Compound  Space group  System  Method  Remark  Result
BiSbSeTe2  No. 10  uniaxial [010] strain of +0.75%  r²SCAN+rVV10  -  E(ε) − E(0) 0.347 meV per atom; σ (uniaxial, tension positive) 0.457 GPa
Cd3HgS2Se2  No. 160  -  MS-PBEl  -  heat of formation -0.5 eV atom⁻¹
ordered Sn0.5Ge0.5O2  No. 47  -  HSE06 hybrid DFT  -  calculated electronic band gap 2.8 eV
WTa3  No. 65  -  HSE06 hybrid DFT  -  heat of formation 0.0 eV atom⁻¹
Sn2Zn2SSe3  No. 160  -  MACE-MPA-0 (machine-learned potential)  -  V/N 28 Å^3/atom
AlGeO3  No. 162  -  r2SCAN meta-GGA  without LO-TO splitting  highest-frequency Γ mode without LO–TO splitting 822 1/cm
ordered Si0.5Ge0.5  No. 187  under 1.5 GPa pressure  HSE06 hybrid DFT  -  calculated direct band gap 1.221 eV
Ba2CaPbTe4  No. 10  -  LDA (VWN)  -  calculated direct band gap 1.740 eV
FeHCl6  No. 12  under 2 GPa pressure  HSE06 hybrid DFT  -  largest atomic spin magnetic moment 3.081 μB
MgLaAgSi2  I-4m2  -  DFT (PBEsol)  -  heat of formation -0.5 eV atom⁻¹
Mg2CdZn2Se5  No. 119  -  HISS  without LO-TO splitting  highest-frequency Γ mode without LO–TO splitting 347 1/cm
BaPt2Ga2  No. 139  same cell size and shape as BaAu2Ga2  revTPSS  -  mean density of states in a window of roughly ±0.2 eV centred on EF 0.551 states/eV per atom